Simulation summary

orthorhombic BaGaLaO4 (P212121, orthorhombic) by r2SCAN (remark: signs depend on the cell's orientation) => ionic Pockels coefficient r52 0.74 pm/V, ionic Pockels coefficient r63 0.72 pm/V, ionic Pockels coefficient r41 0.48 pm/V
tetragonal AsCa4OSb (I4mm, tetragonal) by r²SCAN + SOC => undoped Seebeck coefficient at 900 K -221 μV K⁻¹
monoclinic HoP5 (P21/m, monoclinic), mobile electrons by HSE06 => Seebeck coefficient S at T = 900 K and doping concentration 1e+18 cm⁻³ -322 μV K⁻¹, Seebeck coefficient S at T = 900 K and doping concentration 1e+19 cm⁻³ -356 μV K⁻¹, Seebeck coefficient S at T = 900 K and doping concentration 1e+20 cm⁻³ -178 μV K⁻¹
orthorhombic Ag5Cl2PS4 (Amm2, orthorhombic) by r2SCAN => frequency of the most intense Raman mode 393 1/cm, percentage share of the strongest Raman line in the spectrum's area 38, scattering efficiency of the strongest Raman-active phonon 1700 ×10⁻⁹ per cm per sr, total Raman scattering efficiency 4600 ×10⁻⁹ per cm per sr, isotropic average of the electronic dielectric tensor 5.70
double perovskite Ca3O6Te, mobile electrons by r²SCAN + SOC => max. power factor/τ (Seebeck magnitude ≥ 100 μV/K, T = 300 K) 4.2 ×10¹⁰ W/(m K² s), max. power factor/τ (Seebeck magnitude ≥ 100 μV/K, T = 600 K) 18 ×10¹⁰ W/(m K² s)
rhombohedral F6PdRh (R-3, rhombohedral) by r2SCAN => formation energy -1.63 eV/atom
cubic BiPu (Fm-3m, cubic) by r²SCAN+rVV10 => volume 33.6 A^3/atom
SiP (R-3m) by HSE06 + SOC => undoped Seebeck coefficient at 600 K -74 μV K⁻¹, undoped Seebeck coefficient at 900 K -94 μV K⁻¹
LiNbO3-type MnO3Sn by r²SCAN+U => mean force-constant self-term for Mn 146 N/m, mean force-constant self-term for Sn 398 N/m, mean force-constant self-term for O 196 N/m
triclinic B2Cd2O5 (P-1, triclinic), at 300 K by r2SCAN => wavenumber below which modes carry 50% of the heat in a polycrystal with 100 nm grains 57 1/cm, wavenumber below which modes carry 90% of the heat in a polycrystal with 100 nm grains 218 1/cm
rhombohedral Se3TeZn4 (R3m, rhombohedral) by r2SCAN => powder SHG coefficient 23.7 pm/V, d_max for E(2ω) ∥ E(ω) 35.6 pm/V, Miller's delta 0.119 pm/V
antiperovskite InNNi3, holes in the valence band by r²SCAN + SOC (remark: The undoped crystal's own electrons and holes change the coefficient by 10 μV/K or more up to 10²¹ per cm³ at 300 K, up to 10²¹ at 600 K and up to 10²¹ at 900 K, and the second set's often at heavier doping and lower temperature too. Those values hang on the overlap, and on giving electrons and holes the same relaxation time. r2SCAN can close a real gap. HSE06 gives these bands no gap) => Seebeck coefficient S at T = 600 K and doping concentration 1e+18 cm⁻³ 13 μV K⁻¹, Seebeck coefficient S at T = 600 K and doping concentration 1e+19 cm⁻³ 13 μV K⁻¹, Seebeck coefficient S at T = 600 K and doping concentration 1e+20 cm⁻³ 13 μV K⁻¹, Seebeck coefficient S at T = 600 K and doping concentration 1e+21 cm⁻³ 15 μV K⁻¹
SrCdBi2 (I4/mmm) by HSE06 + SOC => carrier concentration n = p in the undoped material at 300 K 1e+20 cm⁻³, carrier concentration n = p in the undoped material at 600 K 2e+20 cm⁻³, carrier concentration n = p in the undoped material at 900 K 3e+20 cm⁻³
rhombohedral Rb4Sb2Zn (R-3m, rhombohedral) by r²SCAN+rVV10 (remark: without LO-TO splitting) => ω_max(Γ) 286 1/cm
monoclinic Ba2Bi4Ca3 (P21/c, monoclinic) by HSE06 + SOC => intrinsic conductivity per relaxation time σ/τ at 300 K along the least conductive axis 0.0035 ×10¹⁸ per Ω m s, intrinsic conductivity per relaxation time σ/τ at 600 K along the least conductive axis 0.17 ×10¹⁸ per Ω m s, intrinsic conductivity per relaxation time σ/τ at 900 K along the least conductive axis 0.72 ×10¹⁸ per Ω m s
Ga3AlO6 (R-3), at 600 K by r2SCAN => median mean free path (MFP) of heat-conducting phonons 33 nm, median speed of heat-carrying phonons 4.4 km/s, median τ of heat-carrying phonons 6.3 ps